Calculated properties

crystal  symmetry  functional  highest linear electro-optical (Pockels) coefficient [pm/V]  max. electro-optic FOM (n³r) [pm/V]  largest n³r divided by the dielectric constant along the field [pm/V]  refractive index n
cubic HfAuIn  F-43m  DFT (r2SCAN)  2.28  186  8.50  4.34